Simulation summary

Formula, Symmetry, System, Theory, Minimum optical phonon frequency ω_min at the Γ point (imaginary modes negative) [cm⁻¹]
ordered Cd0.5Hg0.5S0.5Se0.5, "P3m1, no. 156", "(0001)-plane biaxial strain: -3%, cell clamped out of plane", Stillinger-Weber (force field), 65.63